Computed values

When Te substituting for Se (site 3 of 4) in TaMo3S4Se4 in P1 (1 in 8) is calculated with GFN1-xTB (tight binding), the electronic DOS in a window of about ±0.4 eV centered on the Fermi energy is 0.325 states/eV per atom. We ran r2SCAN meta-GGA on Cu6 In1 Zn6 in C2/m and found that its electronic DOS in a window of about ±0.4 eV centered on the Fermi energy is 0.202 states/eV per atom. When Ag1 Mo5 in P2/m is calculated with MACE-MPA-0 (machine-learned potential), the G_H is 73.08 GPa, the VRH Young's modulus is 198.1 GPa, the ν_VRH is 0.356, the isotropic aggregate V_P is 5.673 km s⁻¹, the polycrystalline transverse sound velocity is 2.685 km s⁻¹ and the Debye temperature from elastic constants is 356.6 K. When Co substituting for Cu (site 1 of 2) in Sr2Cu3O5 in Cmmm (1 in 12) is calculated with r2SCAN meta-GGA, the maximum local spin moment is 2.350 μB. We ran HSE06 hybrid DFT on CaZnAs in C2/m and found that its a is 10.06 Å, its lattice parameter b is 4.221 Å, its c is 6.628 Å, its mass density is 4.329 g/cm^3, its mean NN distance is 2.701 Å and its lattice parameter β (conventional cell) is 100.5 deg. We ran r2SCAN meta-GGA on Al incorporated on the Mg sublattice (9-fold site) in Au1 Ga2 Mg2 in C2/m (1 of 12 replaced) and found that its a is 9.792 Å, its lattice parameter b is 3.611 Å, its c is 11.19 Å, its doped-site bond distance d_avg, averaged over the 9 nearest neighbours is 2.927 Å and its lattice volume change on a per-atom basis is -0.551 %. When V3 W1 in Fm-3m is calculated with HISS, the electronic DOS in a window of about ±0.2 eV centered on the Fermi energy is 1.064 states/eV per atom and the mean Fermi speed is 5.521 10⁵ m/s. When As1 Be2 P3 Si2 in C2 is calculated with DFT-LDA, the average electron effective mass is 0.32 m₀. When As1 Hg1 P1 (11-20) in R3m (8.7 Å slab) is calculated with optB88-vdW, the computed smallest direct gap is 0.361 eV. When a neutral Si vacancy in Hf4NiSi in I422 (24-atom cell) is calculated with r2SCAN meta-GGA, the electronic DOS in a window of about ±0.4 eV centered on the Fermi energy is 1.029 states/eV per atom. We ran PBEsol+SOC on Ir incorporated on the Sn sublattice in distrontium stannate (Sr2SnO4) in P4_2/ncm (1 of 4 replaced) (remark: doubtful: the moment doesn't fit the electron count, so bands are partly filled on this k-mesh) and found that its total magnetic moment per cell is 0.538 μB, its maximum local spin moment is 0.269 μB and its highest atom-resolved orbital moment m_L in absolute value is 0.362 μB. We ran HSE06 hybrid DFT on Al5 Ni4 Ta1 (101) in P4/mmm (11.2 Å slab) and found that its computed electronic band gap is 0.00 eV.